Computed values

* ZrS2 [P63/mmc]: DFT (LDA) (remark: doubtful: it includes the strain energy of another functional's geometry) relative energy E_rel (reference: Fm-3m structure) -43.86 meV/atom